Computed values

a mean-field microkinetic model on RPBE//rev-vdW-DF2 (worse than guessing on published processes) gives thermal atomic layer deposition of iridium from Ir(cod)Cp and (CH3)2NNH2 on the Ir(111) surface (doses: 10 Pa for 2 s then 100 Pa for 10 s, with 5 s purges, cod: 1,5-cyclooctadiene) (remark: this model missed its lab check; the model has no sink for the precursor's carbon, so any that stays limits growth; no growth of Ir, with solid C favoured; that may be false, as this functional puts deposition too far uphill) a net Ir gain per ALD cycle at a substrate temperature of 100 °C of 0.00 atoms/nm² and a net Ir gain per ALD cycle at a substrate temperature of 200 °C of 0.00 atoms/nm².